- Hg2ZnS3 [Cmc21]: HSEsol total magnetic moment per atom 0.00 μ_B/atom